Calculated properties

| compound | system | functional | remark | result |
|---|---|---|---|---|
| bare Ru(0001) versus amorphous SiO2 with 4.1 OH per nm² | initial uptake of tricarbonyl(trimethylenemethane)ruthenium after the inhibitor acetylacetone (enol) (100 Pa; a full layer wherever it stays), precursor at 10 Pa | transition-state theory on rev-vdW-DF2//r2SCAN+rVV10 (no better than guessing on published processes) | this method missed its lab check on sticking probabilities; first steps on ideal surfaces, not a film's selectivity; one patch of a glass that a learned potential made; the limits are for a further step that takes 1 s or no time; the reference surface relaxed to a lower form; the slab has a lower form; this approach missed its lab check on selectivity; uptake on Ru(0001) is rough | lower bound on log10(r_uptake on Ru(0001) / r_uptake on SiO2) at 250 °C -2.3; lower bound on log10(r_uptake on Ru(0001) / r_uptake on SiO2) at 350 °C -1.8; upper estimate of log10 of the uptake rate on Ru(0001) relative to SiO2 at 250 °C 0.1; upper estimate of log10 of the uptake rate on Ru(0001) relative to SiO2 at 350 °C 2.3 |
| free-standing SnO2(100) thin film (rutile, P42/mnm, 6 cation layers) | 2×1 cell, with 1 × (O replaced by 2 Cl) on each face per 30 Å² cell | r2SCAN+rVV10 | the same calculation in HSE06 missed its lab check; the k-mesh can miss a band edge | IP (bulk VBM, average of both sides) 8.72 eV |
| P21/c polymorph of ZrO2 with an overall cation-site Y occupancy of 12.5%, a compensating O-site vacancy fraction of 3.12% and the dopants ordered to fill contiguous cation planes one at a time, perpendicular to the polar polymorph's c axis | Zr28Y4O62 supercell, zero stress | r2SCAN+rVV10 | - | crystallographic density 5.657 g/cm^3; effective frequency of the polar lattice vibrations 343 cm^-1 |
| bis(bis(trimethylsilyl)amido)germanium adsorbed on bare Cu(111) | molecular adsorption, coverage 0.67 nm⁻² | r2SCAN+rVV10 | this method missed its lab check | E_ads (negative for stable adsorption) -2.18 eV |